DFT results

| Compound | Space group | System | Theory | Result | experiment |
|---|---|---|---|---|---|
| Sc4GeTe3 | Pm-3m | spin-orbit: if heavy | the Boltzmann equation for a metal (r2SCAN, scaled by Ziman's formula, with PBEsol's spin-orbit correction) | phonon-limited resistivity at 77 K by Ziman's formula in r2SCAN, with any correction for spin-orbit coupling 5.38 μΩ cm | - |
| alpha-CdSO4 | - | - | r2SCAN+rVV10 | density 4.82 g/cm³; energy above competing phases -111 meV/atom; cohesive energy 4.22 eV/atom | density = 4.691 g/cm³ (orthorhombic) |
| triclinic Li3ZnNb4O12 | #1 | - | DFT (r2SCAN) | net moment 0.00 μB per atom | - |
| monoclinic KNi3(PO4)(P2O7) | #14 | - | r2SCAN+U | density 3.98 g/cm³; energy above competing phases -6 meV/atom | - |